{"compound": "ZnBeTe2", "space_group": "I-42d", "method": "HSEsol, of the electrons alone, at long wavelengths", "optical anisotropy Δn": 0.027, "refractive index n": 2.686}
{"compound": "Ni2AuTeO6", "space_group": "#1", "method": "r²SCAN+U", "magnetic moment [μB/atom]": 0.00}
{"compound": "Zn2SnSe4", "space_group": "#121", "method": "DFT (r2SCAN)", "ΔEf [eV atom⁻¹]": -0.65}
{"compound": "ScNi4As2", "space_group": "#136", "method": "DFT (r2SCAN)", "ΔEf [eV atom⁻¹]": -0.61}
{"compound": "wurtzstannite copper zinc silicon selenide", "method": "ensemble Monte Carlo (on r²SCAN's valleys corrected by HSE06)", "peak drift velocity vp of electrons [10⁷ cm/s]": 1.51, "transient electron drift velocity averaged over the initial 50 nm at 100 kV/cm [10⁷ cm/s]": 3.16, "electron drift velocity at 100 kV/cm [10⁷ cm/s]": 0.91}
{"compound": "ThNbC2", "space_group": "#62", "method": "linear response in PBEsol", "dimensionless e-ph coupling constant": 0.39}
{"compound": "A15 Nb3Rh", "method": "G0W0@r²SCAN", "G0W0 quasiparticle lifetime of electrons 2 eV above the Fermi level [fs]": 5.2, "electron IMFP at 2 eV (G0W0) [nm]": 2.0, "electron IMFP at 5 eV (G0W0) [nm]": 0.6, "G0W0 quasiparticle lifetime of holes 2 eV below the Fermi level [fs]": 5.3, "hole IMFP at 2 eV (G0W0) [nm]": 1.35}
{"compound": "DyIr2Si2", "space_group": "#139", "method": "DFT (r2SCAN)", "average volume per atom [Å³ per atom]": 16.3}
{"compound": "Mn5V4O12", "space_group": "#15", "method": "HSE06, on the structure from r²SCAN+U, of the electrons alone, at long wavelengths", "optical anisotropy Δn": 0.126, "refractive index n": 2.175}
{"compound": "ordered ZnTe0.5Se0.5", "space_group": "#160", "method": "HSE06+D3", "ΔEf [eV atom⁻¹]": -0.65}
{"compound": "Y3S4", "space_group": "C2/m", "method": "r²SCAN+rVV10", "average volume per atom [Å³ per atom]": 23.6}
{"compound": "DyAuIn2", "space_group": "Cmcm", "method": "DFT (r2SCAN)", "ΔEf [eV atom⁻¹]": -0.63}
{"compound": "antiperovskite Lu3AlC", "space_group": "Pm-3m", "method": "DFT (r2SCAN)", "ΔEf [eV atom⁻¹]": -0.58}
{"compound": "BaSn3", "space_group": "#194", "system": "(30-31)-oriented surface", "method": "DFT (r2SCAN)", "workfunction [eV]": 3.07}
{"compound": "Gd2ZrO5", "space_group": "#14", "method": "DFT (r2SCAN)", "average volume per atom [Å³ per atom]": 13.8}
{"compound": "NaCuSe2", "space_group": "Pnnm", "method": "r²SCANh", "average volume per atom [Å³ per atom]": 22.6}